Computed values

We ran r²SCAN+rVV10 on a tetragonal MgF2(101)/rhombohedral ZnPtF6(11-20) stack, coincidence cell 2 and found that its interfacial work of separation is 0.697 J/m2, its minimum atom–atom distance between film and substrate is 1.95 angstrom and its interface dipole barrier is -0.706 eV.
We ran r²SCAN+rVV10 on a rock-salt MgO(100)/delafossite CuCrO2(1-102) stack and found that its interfacial work of separation is 1.88 J/m2, its minimum atom–atom distance between film and substrate is 1.98 angstrom and its interface dipole barrier is -1.36 eV.
We ran r²SCAN+rVV10 on P63/mmc Hf(10-11) on Pnma PtGe(001) and found that its interfacial work of separation is 3.92 J/m2, its minimum atom–atom distance between film and substrate is 2.61 angstrom and its CPD is -0.772 eV.
We ran r²SCAN+rVV10 on a rhombohedral Ni3C(10-14)/zinc-blende AlSb(100) stack (remark: this method failed a lab check: work of separation) and found that its interfacial work of separation is 3.58 J/m2.
We ran r²SCAN+rVV10 on a cubic GaSb(110)/rhombohedral NaScO2(10-14) stack and found that its interfacial work of separation is 0.356 J/m2, its minimum atom–atom distance between film and substrate is 1.93 angstrom and its interface dipole barrier is 1.37 eV.
When a hexagonal Mg(0001)/hexagonal Ta4AlC3(0001) stack is calculated with r²SCAN+rVV10, the interfacial work of separation is 3.23 J/m2, the minimum atom–atom distance between film and substrate is 3.04 angstrom and the CPD is -1.06 eV.
We ran r²SCAN+rVV10 on a cubic BaO(100)/orthorhombic RbO(011) stack, coincidence cell 2 and found that its interfacial work of separation is 0.242 J/m2, its minimum atom–atom distance between film and substrate is 3.03 angstrom and its interface dipole barrier is 0.561 eV.
When a hexagonal NbAu2(10-11)/cubic CaO(100) stack is calculated with r²SCAN+rVV10 (remark: this method failed a lab check: work of separation), the interfacial work of separation is 1.06 J/m2.
We ran r²SCAN+rVV10 on a cubic YB12(110)/cubic CuI(110) stack (remark: this method failed a lab check: work of separation) and found that its interfacial work of separation is 1.38 J/m2.
When a monoclinic Lu2SiO5(10-1)/cubic InP(110) stack is calculated with r²SCAN+rVV10, the interfacial work of separation is 0.579 J/m2, the minimum atom–atom distance between film and substrate is 2.20 angstrom and the interface dipole barrier is 0.361 eV.
We ran r²SCAN+rVV10 on a rhombohedral B6P(10-11)/orthorhombic Zn2SnO4(010) [spinel (110)] stack and found that its interfacial work of separation is 3.34 J/m2, its minimum atom–atom distance between film and substrate is 1.46 angstrom and its interface dipole barrier is 1.92 eV.
When Fm-3m Rb2Te(111) on Pm-3m KMnF3(111), fit 2 is calculated with r²SCAN+rVV10, the interfacial work of separation is 0.970 J/m2, the minimum atom–atom distance between film and substrate is 2.68 angstrom and the interface dipole barrier is -1.43 eV.
We ran r²SCAN+rVV10 on a hexagonal Ta5N6(10-12)/tetragonal GeO2(101) stack, coincidence cell 2 (remark: this method failed a lab check: work of separation) and found that its interfacial work of separation is 2.80 J/m2.
We ran r²SCAN+rVV10 on bilayer NiTe2 (remark: this method failed a lab check: work of separation) and found that its work of adhesion is 0.573 J/m2.
We ran r²SCAN+rVV10 on an orthorhombic YGe(010)/antifluorite K2Te(111) stack, coincidence cell 2 (remark: this method failed a lab check: work of separation) and found that its interfacial work of separation is 0.406 J/m2.
We ran r²SCAN+rVV10 on Fm-3m NaCl(100) on I4/mmm RbAgO(110) and found that its interfacial work of separation is 0.252 J/m2, its minimum atom–atom distance between film and substrate is 2.36 angstrom and its interface dipole barrier is 0.497 eV.
We ran r²SCAN+rVV10 on a hexagonal Nd(0001)/fluorite CaF2(111) stack, coincidence cell 2 (remark: this method failed a lab check: work of separation) and found that its interfacial work of separation is 0.633 J/m2.
When a cubic LiCl(100)/tetragonal Si3Ge(110) [diamond structure (100)] stack is calculated with r²SCAN+rVV10, the interfacial work of separation is 0.135 J/m2, the minimum atom–atom distance between film and substrate is 2.84 angstrom and the interface dipole barrier is -0.723 eV.
When a monoclinic Al2Ge2O7(110)/cubic CdS(110) stack is calculated with r²SCAN+rVV10, the interfacial work of separation is 0.739 J/m2, the minimum atom–atom distance between film and substrate is 2.19 angstrom and the interface dipole barrier is 0.386 eV.
We ran r²SCAN+rVV10 on a cubic AlAs(111)B/InSe(0001) (P6_3/mmc) stack, coincidence cell 2 and found that its interfacial work of separation is 0.439 J/m2, its minimum atom–atom distance between film and substrate is 2.49 angstrom and its interface dipole barrier is 0.533 eV.
When a cubic LiCl(100)/orthorhombic TcP3(100) stack is calculated with r²SCAN+rVV10, the interfacial work of separation is 0.200 J/m2, the minimum atom–atom distance between film and substrate is 2.69 angstrom and the interface dipole barrier is -0.650 eV.
When a cubic SrF2(111)/tetragonal Ba2SnO4(001) stack is calculated with r²SCAN+rVV10, the interfacial work of separation is 0.377 J/m2, the minimum atom–atom distance between film and substrate is 2.71 angstrom and the interface dipole barrier is 0.525 eV.
We ran r²SCAN+rVV10 on a cubic VN(100)/orthorhombic AuSn4(010) stack and found that its interfacial work of separation is 0.872 J/m2, its minimum atom–atom distance between film and substrate is 2.91 angstrom and its CPD is -0.683 eV.
When a cubic RbCl(100)/orthorhombic FeSe2(010) stack is calculated with r²SCAN+rVV10, the interfacial work of separation is 0.264 J/m2, the minimum atom–atom distance between film and substrate is 3.36 angstrom and the interface dipole barrier is -0.725 eV.
We ran r²SCAN+rVV10 on a hexagonal YGa2(11-20)/fcc Ag(110) stack and found that its interfacial work of separation is 2.00 J/m2, its minimum atom–atom distance between film and substrate is 2.53 angstrom and its CPD is 0.200 eV.
We ran r²SCAN+rVV10 on a hexagonal TaS2(0001)/tetragonal NbP(101) stack and found that its interfacial work of separation is 1.21 J/m2, its minimum atom–atom distance between film and substrate is 2.21 angstrom and its CPD is 1.67 eV.
When bilayer ThTe3 is calculated with r²SCAN+rVV10 (remark: this method failed a lab check: work of separation), the work of adhesion is 0.290 J/m2.
We ran r²SCAN+rVV10 on P63mc CdS(11-20) on Ama2 Sr2SnS4(100), fit 2 and found that its interfacial work of separation is 0.490 J/m2, its minimum atom–atom distance between film and substrate is 2.61 angstrom and its interface dipole barrier is 1.52 eV.
When a hexagonal TaB2(10-11)/C49 ZrSi2(001) stack is calculated with r²SCAN+rVV10, the interfacial work of separation is 2.50 J/m2, the minimum atom–atom distance between film and substrate is 2.01 angstrom and the CPD is 0.0946 eV.
When a tetragonal ZnF2(110)/cubic MgSe2(100) stack is calculated with r²SCAN+rVV10, the interfacial work of separation is 1.15 J/m2, the minimum atom–atom distance between film and substrate is 1.85 angstrom and the interface dipole barrier is 0.439 eV.
We ran r²SCAN+rVV10 on a cubic SrF2(110)/cubic CsCl(110) stack and found that its interfacial work of separation is 0.740 J/m2, its minimum atom–atom distance between film and substrate is 2.91 angstrom and its interface dipole barrier is -0.307 eV.
When a cubic Mo3Si(100)/hexagonal AlN(10-10) stack is calculated with r²SCAN+rVV10 (remark: this method failed a lab check: work of separation), the interfacial work of separation is 2.82 J/m2.